| formula | space group | case | theory | remark | γ$_{surf}$ [J m-2] |
|---|---|---|---|---|---|
| Ir$_3$Co(11$\bar{2}$0) slab | R$\bar{3}$m, #166 | 5.4 Å slab | DFT (r2SCAN) | doubtful | 2.97 |